When Ga4Zn9Cu10Ni3 (space group R-3m) is calculated with r²SCAN, the net magnetic moment μ is 0.00 μB/atom.
We ran r²SCAN on ThRhIn5 (space group P4/mmm) and found that its net magnetic moment μ is 0.00 μB/atom.
When Na2HfF6 (sodium hexafluorohafnate(IV)) (space group P42/mnm) is calculated with r²SCAN, the net magnetic moment μ is 0.00 μB/atom.
When Na2CO3 (disodium carbonate) (space group Cc) is calculated with GGA-PBEsol, the net magnetic moment μ is 0.00 μB/atom.
We ran r²SCAN on Li3C (space group R-3m) and found that its net magnetic moment μ is 0.00 μB/atom.
We ran r2SCAN+rVV10 on Cs3BiO4 (space group Pmmn) and found that its net magnetic moment μ is 0.00 μB/atom.
When SbOF (antimony(III) oxide fluoride) (space group R3) is calculated with PBE+D3, the net magnetic moment μ is 0.00 μB/atom.
We ran r²SCAN on Pt3CaAs (space group I4mm) and found that its net magnetic moment μ is 0.00 μB/atom.
When ZrTl4S4 (space group P-1) is calculated with r2SCAN+rVV10, the net magnetic moment μ is 0.00 μB/atom.
When CdK2P2O7 (space group C2/c) is calculated with r²SCAN, the net magnetic moment μ is 0.00 μB/atom.
When monoclinic V6C5 (space group C2/m) is calculated with r²SCAN, the net magnetic moment μ is 0.00 μB/atom.
We ran r²SCAN on NaZn2GaO4 (space group Pmn21) and found that its net magnetic moment μ is 0.00 μB/atom.